Crystal  Symmetry  Method  Bulk modulus [GPa]
CuMgKSe2  P2/c, monoclinic  PET-OMat-S (machine-learned potential)  19